Computed values

formula  case  theory  remark  result
complexation reaction [WO4]²⁻ + C2H5NO2 = [WO3(C2H4NO2)(OH)]²⁻ in water  ligand, in any protonation state: glycinate  ωB97M-V/SMD//B3LYP-D4 with 12 explicit outer waters plus a DLPNO-CCSD(T) correction found without them  not checked against measurements, and ωB97M-V/SMD's mean absolute error on binding constants is 1.8 log units  log K value for the reaction at 25 °C -0.6
aqueous speciation reaction [TiF2(OH)2(H2O)2] + HF = [TiF3(OH)(H2O)2] + H2O  -  PBE0-D3(BJ)/SMD//B3LYP-D4 with 12 explicit outer waters  not checked against measurements, and ωB97M-V/SMD's mean absolute error on binding constants is 1.8 log units  log K value for the reaction at 25 °C 3.3
aqueous speciation reaction [VOF2(OH)(H2O)2] + HF = [VOF3(H2O)2] + H2O  -  ωB97M-V/C-PCM//B3LYP-D4 with no outer waters  not checked against measurements, and ωB97M-V/SMD's mean absolute error on binding constants is 8.1 log units  log K value for the reaction at 25 °C 3.6
VO2(H2O)4+ + H2O2 = VO(O2)(H2O)4+ + H2O (aqueous)  ligand, in any protonation state: peroxide  r²SCAN-D4/SMD//B3LYP-D4 with 12 explicit outer waters  not checked against measurements, and ωB97M-V/SMD's mean absolute error on binding constants is 1.8 log units  log K value for the reaction at 25 °C 8.3
aqueous speciation reaction [Hf(OH)4(H2O)2] + HF = [HfF(OH)3(H2O)2] + H2O  -  ωB97M-V/SMD//B3LYP-D4 with no outer waters  not checked against measurements, and ωB97M-V/SMD's mean absolute error on binding constants is 8.1 log units  log K value for the reaction at 25 °C 12.3; standard molar Gibbs energy of reaction at 25 °C -70.0 kJ/mol
formation of [Zr(C2O4)(H2O)6]²⁺ from [Zr(OH)2(H2O)6]²⁺ and C2H2O4 with release of 2 H2O in aqueous solution  ligand, in any protonation state: oxalate  PBE0-D3(BJ)/SMD//B3LYP-D4 with 12 explicit outer waters  not checked against measurements, and ωB97M-V/SMD's mean absolute error on binding constants is 1.8 log units  log K value for the reaction at 25 °C 9.6
aqueous ligand substitution [MoO3(OH)]⁻ + H2O2 → [MoO2(O2)(OH)]⁻ + H2O  ligand, in any protonation state: peroxide  ωB97M-V/SMD//B3LYP-D4 with 12 explicit outer waters  not checked against measurements, and ωB97M-V/SMD's mean absolute error on binding constants is 1.8 log units  log K value for the reaction at 25 °C 3.0; standard molar Gibbs energy of reaction at 25 °C -17.1 kJ/mol
the aqueous equilibrium [NbOF3(OH)(H2O)]⁻ + HF ⇌ [NbOF4(H2O)]⁻ + H2O  -  ωB97M-V/SMD//B3LYP-D4 with 12 explicit outer waters  not checked against measurements, and ωB97M-V/SMD's mean absolute error on binding constants is 1.8 log units  log K value for the reaction at 25 °C 6.6; standard molar Gibbs energy of reaction at 25 °C -37.4 kJ/mol
MoO2(OH)2(H2O) + H3PO4 = MoO2(H2PO4)(OH)(H2O)2 (aqueous)  ligand, in any protonation state: phosphate  r²SCAN-D4/SMD//B3LYP-D4 with no outer waters  not checked against measurements, and ωB97M-V/SMD's mean absolute error on binding constants is 8.1 log units  log K value for the reaction at 25 °C 1.3
the aqueous equilibrium [Sn(OH)4(H2O)2] + H2O2 ⇌ [Sn(HO2)(OH)3(H2O)2] + H2O  ligand, in any protonation state: peroxide  r²SCAN-D4/SMD//B3LYP-D4 with 12 explicit outer waters  not checked against measurements, and ωB97M-V/SMD's mean absolute error on binding constants is 1.8 log units  log K value for the reaction at 25 °C -0.2
the aqueous equilibrium [HfF(OH)3(H2O)2] + HF ⇌ [HfF2(OH)2(H2O)2] + H2O  -  r²SCAN-D4/SMD//B3LYP-D4 with no outer waters  not checked against measurements, and ωB97M-V/SMD's mean absolute error on binding constants is 8.1 log units  log K value for the reaction at 25 °C 11.5
aqueous equilibrium [MoO3Cl]⁻ + Cl⁻ + H2O + H⁺ ⇌ [MoO2Cl2(OH)(H2O)]⁻  -  PBE0-D3(BJ)/SMD//B3LYP-D4 with 12 explicit outer waters  not checked against measurements, and ωB97M-V/SMD's mean absolute error on binding constants is 1.8 log units  log K value for the reaction at 25 °C -6.0
the aqueous equilibrium [B(HO2)(OH)3]⁻ + H2O2 ⇌ [B(HO2)2(OH)2]⁻ + H2O  ligand, in any protonation state: peroxide  PBE0-D3(BJ)/SMD//B3LYP-D4 with no outer waters  not checked against measurements, and ωB97M-V/SMD's mean absolute error on binding constants is 8.1 log units  log K value for the reaction at 25 °C 0.8
the aqueous equilibrium [Ge(OH)4] + H2O2 ⇌ [Ge(HO2)(OH)3(H2O)]  ligand, in any protonation state: peroxide  r²SCAN-D4/SMD//B3LYP-D4 with no outer waters  not checked against measurements, and ωB97M-V/SMD's mean absolute error on binding constants is 8.1 log units  log K value for the reaction at 25 °C -5.3
Sb(OH)3 + C2H5NO2 = Sb(C2H4NO2)(OH)2(H2O) (aqueous)  ligand, in any protonation state: glycinate  ωB97M-V/SMD//B3LYP-D4 with 12 explicit outer waters  not checked against measurements, and ωB97M-V/SMD's mean absolute error on binding constants is 1.8 log units; a species may have a lower form  log K value for the reaction at 25 °C -3.0; standard molar Gibbs energy of reaction at 25 °C 17.1 kJ/mol
aqueous speciation reaction [Si(OH)4] + H4SiO4 = [Si(H3SiO4)(OH)3] + H2O  ligand, in any protonation state: silicate  PBE0-D3(BJ)/SMD//B3LYP-D4 with 12 explicit outer waters  not checked against measurements, and ωB97M-V/SMD's mean absolute error on binding constants is 1.8 log units; a structure keeps a stray imaginary mode  log K value for the reaction at 25 °C 0.8
VO(OH)3 + H2O2 = VO(O2)(OH)(H2O)2 (aqueous)  ligand, in any protonation state: peroxide  PBE0-D3(BJ)/SMD//B3LYP-D4 with 12 explicit outer waters  not checked against measurements, and ωB97M-V/SMD's mean absolute error on binding constants is 1.8 log units  log K value for the reaction at 25 °C 2.5
reaction of [SiO2(OH)2]²⁻ with C6H6O in water to give [SiO2(C6H5O)(OH)]²⁻ and H2O  ligand, in any protonation state: phenolate  DLPNO-CCSD(T)/CBS//B3LYP-D4 plus ωB97M-V/SMD solvation with no outer waters  not checked against measurements, and ωB97M-V/SMD's mean absolute error on binding constants is 8.1 log units  log K value for the reaction at 25 °C -1.0
aqueous speciation reaction [WO2(H3SiO4)(OH)(H2O)2] + H4SiO4 = [WO2(H3SiO4)2(H2O)2] + H2O  ligand, in any protonation state: silicate  r²SCAN-D4/SMD//B3LYP-D4 with 12 explicit outer waters  not checked against measurements, and ωB97M-V/SMD's mean absolute error on binding constants is 1.8 log units  log K value for the reaction at 25 °C -1.1
aqueous speciation reaction [Si(OH)4] + C6H6O = [Si(C6H5O)(OH)3] + H2O  ligand, in any protonation state: phenolate  LC-ωPBE-D3(BJ)/SMD//B3LYP-D4 with no outer waters  not checked against measurements, and ωB97M-V/SMD's mean absolute error on binding constants is 8.1 log units  log K value for the reaction at 25 °C -3.5
aqueous equilibrium [NbO(O2)(OH)2(H2O)2]⁻ + H2O2 ⇌ [NbO(O2)2(H2O)2]⁻ + 2 H2O  ligand, in any protonation state: peroxide  PBE0-D3(BJ)/SMD//B3LYP-D4 with no outer waters  not checked against measurements, and ωB97M-V/SMD's mean absolute error on binding constants is 8.1 log units  log K value for the reaction at 25 °C 5.6
Sb(OH)3 + NH2OH = Sb(NH2OH)(OH)3 (aqueous)  ligand, in any protonation state: hydroxylamine  PBE0-D3(BJ)/SMD//B3LYP-D4 with 12 explicit outer waters  not checked against measurements, and ωB97M-V/SMD's mean absolute error on binding constants is 1.8 log units  log K value for the reaction at 25 °C 1.4
aqueous speciation reaction [Hf(HPO4)(OH)2(H2O)3] + H3PO4 = [Hf(HPO4)(H2PO4)(OH)(H2O)3] + H2O  ligand, in any protonation state: phosphate  ωB97M-V/SMD//B3LYP-D4 with 12 explicit outer waters  not checked against measurements, and ωB97M-V/SMD's mean absolute error on binding constants is 1.8 log units  log K value for the reaction at 25 °C 5.9; standard molar Gibbs energy of reaction at 25 °C -33.8 kJ/mol
aqueous speciation reaction [B(OH)3] + C6H8O7 = [B(C6H6O7)(OH)(H2O)] + H2O  ligand, in any protonation state: citrate  PBE0-D3(BJ)/SMD//B3LYP-D4 with no outer waters  not checked against measurements, and ωB97M-V/SMD's mean absolute error on binding constants is 8.1 log units  log K value for the reaction at 25 °C -2.3